DFT results

Task: estimate the GGA-PBEsol result for Pd2MnSc [P4/mmm, tetragonal].
Answer: bulk modulus 143 GPa

Task: estimate the DFT-LDA result for AlCu3Ni [I4mm, tetragonal] (external pressure of 2.5 GPa).
Answer: electronic density of states near the Fermi level (within about 0.2 eV) 0.425 states/eV per atom

Task: estimate the BEEF-vdW result for TaZnGa2 [P4/mmm] (on the lattice of TaZnAl2).
Answer: electronic density of states near the Fermi level (within about 0.2 eV) 0.514 states/eV per atom

Q: What does DFT-LDA give for Zr2TiS3Se3 [R3] (+1% uniaxial strain along [11-20]) (remark: doubtful: the gap is so narrow that the bands may be crossed or inverted)?
A: The calculated energy band gap is 0.13 eV.